Compound & Case & Functional & Remark & Result \\
\hline
aqueous [Hf(C$_{2}$H$_{3}$O$_{2}$)$_{2}$(OH)$_{2}$(H$_{2}$O)$_{2}$] complex & pentagonal bipyramidal, singlet, ligand bound by 3 carboxyl O; ligand, in any protonation state: acetate & ωB97M-V/SMD//B3LYP-D4 with no outer waters & - & Hf partial atomic charge (IAO) 1.73 e; mean intrinsic atomic orbital charge per acetate ligand -0.54 e; mean IAO charge of the aqua ligands 0.15 e; mean q$_{IAO}$ per OH ligand -0.47 e; IAO charge on the most positive H 0.440 e \\
bare (100) face of TiN vs. amorphous SiO$_{2}$ with 4.1 OH per nm² & initial uptake of MoO2Br2 after the inhibitor (dimethylamino)trimethylsilane (100 Pa; a layer with a one-molecule gap in each cell wherever it stays), precursor supplied at 10 Pa & transition-state theory on r2SCAN+rVV10 (no better than guessing on published processes) & this method missed its lab check on sticking probabilities; first steps on ideal surfaces, not a film's selectivity; one patch of a glass that a learned potential made; the slab has a lower form; this approach missed its lab check on selectivity & orders of magnitude in uptake-rate ratio, TiN(100) over SiO$_{2}$, at 250 °C 6.8 \\